Within MS1, Sc₆Ru₅Sn intermetallic (space group C2/m) is found to have an electronic DOS in a window of about ±0.4 eV centered on the Fermi energy of 0.411 states/eV per atom.
the magnesium rhodium aluminum boride Mg₂Rh₅AlB₂ (space group P4/mbm) was studied in OFR2, where its electronic DOS in a window of about ±0.4 eV centered on the Fermi energy equals 0.281 states/eV per atom.
Within vdW-DF2, a neutral H interstitial in Sc4Ga2CN (space group P-3m1) (32-atom cell) is found to have an electronic DOS in a window of about ±0.4 eV centered on the Fermi energy of 0.465 states/eV per atom.
Within HSE06 hybrid DFT, a Zr(V) center in VCo₃ intermetallic (space group Pm-3m) (1 in 8) is found to have an electronic DOS in a window of about ±0.4 eV centered on the Fermi energy of 0.311 states/eV per atom.
TaNb2MoS8 (space group P-6m2) was studied in r2SCAN+rVV10, where its electronic DOS in a window of about ±0.4 eV centered on the Fermi energy equals 0.313 states/eV per atom, its spin polarisation of the electronic states near the Fermi level equals -38.45 % and its largest local spin magnetic moment μ_spin equals 0.507 Bohr magnetons.
Within DFT (PBEsol), RhAg₇ intermetallic (space group Fm-3m) is found to have an electronic DOS in a window of about ±0.4 eV centered on the Fermi energy of 0.480 states/eV per atom.
Within r2SCAN meta-GGA, RhPt₈Pd₂ intermetallic (space group C2/m) is found to have an electronic DOS in a window of about ±0.4 eV centered on the Fermi energy of 1.507 states/eV per atom.
the zirconium titanium selenide Zr₃TiSe₄ (space group Fdd2) was studied in DFT (PBEsol), where its electronic DOS in a window of about ±0.4 eV centered on the Fermi energy equals 0.451 states/eV per atom.
A Nb(Sc) center in LaSc₂Ga₂ intermetallic (space group I4/mmm) (1 in 10) was studied in r2SCAN+SOC, where its electronic DOS in a window of about ±0.4 eV centered on the Fermi energy equals 0.885 states/eV per atom.
Within HISS, CaPd₇ intermetallic (space group Fm-3m) is found to have an electronic DOS in a window of about ±0.4 eV centered on the Fermi energy of 0.752 states/eV per atom.
Nb₂O₂F₃ (space group C2/c) was studied in DFT (PBEsol), where its electronic DOS in a window of about ±0.4 eV centered on the Fermi energy equals 0.398 states/eV per atom.
Within r2SCAN meta-GGA, Hf substituting for Zr (15-fold site) in Zr2CoGe2 (space group C2/m) (25% Hf) is found to have an electronic DOS in a window of about ±0.4 eV centered on the Fermi energy of 0.614 states/eV per atom.
Within r2SCAN+D3(BJ)-ATM, Ti₂Mo₂Ru intermetallic (space group I4/mmm) is found to have an electronic DOS in a window of about ±0.4 eV centered on the Fermi energy of 0.522 states/eV per atom.
SrCo₂Ga₃ intermetallic (space group Cmcm) was studied in vdW-DF2, where its electronic DOS in a window of about ±0.4 eV centered on the Fermi energy equals 0.724 states/eV per atom.
V₃Fe₄Ga intermetallic (space group Pmmm) was studied in vdW-DF-cx, where its electronic DOS in a window of about ±0.4 eV centered on the Fermi energy equals 1.136 states/eV per atom, its spin polarisation of the electronic states near the Fermi level equals 27.99 % and its largest local spin magnetic moment μ_spin equals 1.471 Bohr magnetons.
Within WC, a V(Au)⁰ center (site 3 of 4) in PdAu₇Ag₄ intermetallic (space group P-1) (24-atom cell) is found to have an electronic DOS in a window of about ±0.4 eV centered on the Fermi energy of 0.291 states/eV per atom.